[r2SCAN+rVV10] C8N4S2 (space group Imm2): formation energy = 0.59 eV atom⁻¹
[r2SCAN+rVV10] Ca₂Cr₂Ge₂C (space group I4/mmm): formation energy = -0.41 eV atom⁻¹
[r2SCAN+U] Cd6FeO8 (space group I4/mmm): formation energy = -1.30 eV atom⁻¹
[HSE06] LiSrBi (space group P6₃/mmc): formation energy = -0.96 eV atom⁻¹
[r2SCAN] Ti3W2N6 (space group I-4m2): formation energy = -1.15 eV atom⁻¹
[r2SCAN] ScAgSn (space group P6₃mc): formation energy = -0.50 eV atom⁻¹
[r2SCAN] Zr₆NiAl₂ (space group P-62m): formation energy = -0.37 eV atom⁻¹
[r2SCAN] GdLuO₂Se (space group Cmce): formation energy = -3.29 eV atom⁻¹
[r2SCAN+rVV10] Tl2PdSe2 (space group Cmc21): formation energy = -0.40 eV atom⁻¹
[r2SCAN] CsFe₃Sb₅ (space group P6/mmm): formation energy = -0.09 eV atom⁻¹
[HSE06] LuBi₂O₄Cl (space group P4/mmm): formation energy = -2.03 eV atom⁻¹
[PBE] RbSn₂IrS₆ (space group C2/m): formation energy = -0.68 eV atom⁻¹
[HSEsol] Rb₂SbCl₆ (space group I4₁/amd): formation energy = -1.45 eV atom⁻¹
[r2SCAN+rVV10] K₂BeSi₅S₁₂ (space group P1): formation energy = -0.99 eV atom⁻¹
[PBE] Sr3AsN (space group Pm-3m): formation energy = -0.87 eV atom⁻¹
[r2SCAN] Cs4CoO2Te (space group Cmmm): formation energy = -1.25 eV atom⁻¹
[r2SCAN+U] ZrMoI₂Cl₅ (space group Pc): formation energy = -1.47 eV atom⁻¹
[PBE] MgVO₃ (space group P-1): formation energy = -2.49 eV atom⁻¹
[r2SCAN] Rb₂AuAs (space group Cmcm): formation energy = -0.60 eV atom⁻¹
[r2SCAN] YFeSi2 (space group Cmcm), no spin: formation energy = -0.58 eV atom⁻¹
[r2SCAN+U] Mn₂VSbO₆ (space group P2₁/c): formation energy = -2.04 eV atom⁻¹
[PBE] AgCuF8 (space group C2/m): formation energy = -0.91 eV atom⁻¹
[r2SCAN+D4] S4I (space group C2/c): formation energy = 0.02 eV atom⁻¹
[r2SCAN] MnFeSb₂ (space group P-3m1): formation energy = -0.04 eV atom⁻¹